Simulation summary

Calculations on the surface reaction RuO3_ads → RuO2_ads + O_ads on Ru(0001) with 3.9 × 10¹⁴ cm⁻² of preadsorbed C (1.02 nm² of surface per periodic cell) with RPBE//rev-vdW-DF2 (remark: this method puts whole depositions too far uphill; the layer rearranges into a higher form than its reference, and a lower one may exist; an adsorbed state may be short-lived; the search may have missed a lower arrangement of the layer) yield a ΔE of reaction with adsorbates at infinite separation of -0.80 eV.